Task: estimate the r2SCAN on r2SCAN+rVV10 geometries result for a C atom (in C12H11Mo; bonded to H and 2 C, and to Mo of the surface) of reacted Mo(C6H6)2 (split into C12H11Mo (on Mo) and H (on Mo)) on bare Mo(110) slab (areal coverage of 0.89 per square nanometer) (remark: other products may be lower).
Answer: Bader charge of C (ground state) -0.24 e, Bader charge of C (with the core hole, counting its charge) -1.24 e and adsorbate's gain of Bader electrons with the core hole (which overstates the charge transfer) 0.90

Task: estimate the DFT-r2SCAN result for an O atom (bonded to 3 In and 1 Zn; 3.83 Å from the defect) at interstitial H (charge -1; as H on metal; nearest metals Ga at 1.7 Å, In at 1.9 Å, Zn at 2.2 Å, Ga at 3.0 Å and In at 3.4 Å) in In-Ga-Zn oxide (amorphous, 3:1:2 metal atomic ratio) (remark: not checked against measurements; a learned potential made the glass; the structure isn't a minimum in HSE06; usually not the lowest form at this charge; without the cell's charged background, about 0.2 eV higher per unit of positive charge; with the core hole its sign may differ).
Answer: initial-state O 1s binding-energy shift (relative to its element's mean in the defect-free film) -0.50 eV and initial-state O 1s binding-energy shift (relative to the same atom without the defect) -0.42 eV

Task: estimate the r2SCAN ΔSCF on r2SCAN+rVV10 geometries result for a surface Al atom (bonded to 5 O, and to F of the adsorbate; 3.3 Å below the adsorbate-free surface's top heavy atom) beside reacted ClF3 (split into ClFO (with O from the slab, with no bond to the surface) and 2 × F (on Al)) on a-Al2O3 (7.2 OH/nm²) (areal coverage of 0.90 per square nanometer) (remark: its lab check passed, but had no case like this; one small patch, and a learned potential made the glass; the surface is metastable, as it has a lower form; other products may be lower).
Answer: core-level Al 2p3/2 binding-energy shift (relative to the substrate's own line) -0.03 eV, initial-state part of the Al 2p3/2 shift (relative to the substrate's own line) -0.15 eV and final-state (screening) part of the Al 2p3/2 shift (relative to the substrate's own line) 0.12 eV

Task: estimate the r2SCAN+rVV10 result for a shorted capacitor of wurtzite Zn0.67Mg0.33O (0001) between Nb-ended NbN(111) electrodes (8 cation planes thick, ordered alloy with zigzag chains of the rarer cation, rock-salt NbN strained to fit the film, single domain) (remark: not checked against measurements; an interface reacted; carriers spilled into the film in r2SCAN+rVV10, so barriers and fields reflect a pinned band edge, not the interface).
Answer: out-of-plane electric field in the film (negative if it opposes the polarization) -4.2 MV/cm

Task: estimate the DFT-HSE06 result for wurtzite-type AlN doped with zinc on 4.17% of the cation sites and oxygen on 4.17% of the anion sites (zero pressure, one Al46Zn2N46O2 SQS).
Answer: longitudinal sound speed along c at open circuit 10.87 km/s

Q: What does r2SCAN+rVV10 give for the band of the rock of SiH3 bonded to Si (the lower in wavenumber of 2 such; one mode per cell) at the reacting site after the step Si2H6(g) → Si2H5* + H* (at the two atoms of one dimer (bare Si and bare C)) on clean Si(001)-2×1 (2.4 nm² cell) (remark: not checked against measurements; this method's intensities are noisy on Si and Ge, and weak ones by twofold or more; the product may have lower forms)?
A: The infrared intensity (per cell, field normal to the surface) is 8.1 km/mol.

Task: estimate the PBEsol ΔSCF on r2SCAN+rVV10 geometries result for a surface Al atom (bonded to 6 Ni and 2 Al, and to N of the adsorbate; 0.4 Å above the adsorbate-free surface's top heavy atom) beside intact adsorbed Sn(NMe2)4 on clean NiAl(110) (areal coverage of 1.08 per square nanometer) (remark: its lab check passed, but had no case like this; partly dissociated, with a bond stretched by over 18%).
Answer: core-level Al 2p3/2 binding-energy shift (relative to the substrate's own line) 0.24 eV

Task: estimate the DFT-HSE06 result for wurtzite-type Al0.75Sc0.25N doped with beryllium on 8.33% of the cation sites and oxygen on 8.33% of the anion sites (zero pressure, one Al32Sc12Be4N44O4 SQS) (remark: not checked against measurements).
Answer: lattice constant a 3.220 Å and lattice constant c 4.948 Å